* MgAu2Sn [Fm-3m]: r2SCAN a 6.768 angstrom, ρ 11.51 g/cc, nearest-neighbor distance averaged over all atoms 2.931 angstrom